## P at the Σ11 (113)[1-10] symmetric tilt grain boundary in fcc Cu, 1.18 solute atoms per nm²
DFT-PBEsol results
remark: the same calculation in r2SCAN missed its lab check
ΔE_seg of the lowest-energy segregation site vs. the most stable bulk Cu site (negative = favourable): -0.23 eV